Computed values

formula; symmetry; case; theory; remark; ΔQ (+2/+1) [amu^½ Å]; maximum ionic displacement between the +2 and +1 charge states [angstrom]
alpha-Al2O3; R-3c, rhombohedral; O-site Br, total magnetic moment 1 μB for q = +2 and 0 μB for q = +1, metastable configuration at q = +1; DD-r²SCAN; one charge is never the lowest (negative U); 1.95; 0.20